Computed values

## Rb2PdF6 (space group Fm-3m)
r²SCAN+D3(BJ)-ATM results
formation enthalpy: -2.4 eV/atom

## laitakarite (Bi4Se3), sodium replacing bismuth (NaBi) (6-fold site), 1 out of 16
LDA results
remark: doubtful: it includes the strain energy of another functional's geometry
energy of substitution: -1.1 eV

## La2C2O (010) (space group C2/c), 8.6 Å slab
SevenNet-l3i5 (machine-learned potential) results
γ_surf: 0.6 J m⁻²

## Ti2Mo5 (space group R-3m)
vdW-DF-cx results
D(E) averaged from about 0.4 eV below to about 0.4 eV above EF: 0.790 states/eV per atom

## CdZnSeTe (space group I212121), P substituting for Se (site 2 of 2), 1 in 8
PET-OMat-S (machine-learned potential) results
energy of substitution: 1.3 eV

## BaCuBSe3 (001) (space group C2/m), 14.1 Å slab
r²SCAN results
IP: 4.5 eV

## LaScCu4 (space group P6/mmm)
PET-OMat-S (machine-learned potential) results
formation enthalpy: -0.2 eV/atom

## ScInSi2O7 (space group Imma)
rSCAN results
effective mass of electrons: 0.50 m_0

## In7AlP6As2 (space group R3m), neutral aluminum-on-indium antisite (AlIn) (site 7 of 7), 48-atom cell, μi = μi(pure element)
HSE results
remark: doubtful: it includes the strain energy of another functional's geometry
E_form: -0.7 eV

## Au8AgIn2 (001) (space group Immm), 5.9 Å slab
HSE results
work function: 4.6 eV

## Ni7Al (100) (space group I4/mmm), 7.0 Å slab
r²SCAN+rVV10 results
work function: 4.9 eV

## Cd4SSe3 (space group C2/m), (010) surface, 9.8 Å film
LDA results
remark: doubtful: it includes the strain energy of another functional's geometry
γ_surf: 0.8 J m⁻²